Pb2AlNbO6 (Fm-3m)
functional: HSE06
average electron effective mass: 0.58 m_0

Sc2In2GaN5 (R3m)
functional: r2SCAN
average electron effective mass: 0.41 m_0